We ran DFT-r2SCAN on InMg2PN4 (Pmn2_1, #31) and found that its volume is 11.9 Å³ per atom.